CoSe5 (space group P2/m); DFT (r2SCAN); mean Bader atomic volume of cobalt: 10.5 Å³; mean Bader atomic volume of selenium: 23.3 Å³
LaPdAu (space group Cmcm); DFT (r2SCAN); ε′(633 nm): 1.1; ε2 at 633 nm: 15
CuGa2O4 (space group P4122); DFT (r2SCAN); effective mass of electrons: 14.00 m_0
Mn2Y3C6 (space group P6_3/m); DFT (r2SCAN); magnetization M: 0.3 μ_B/atom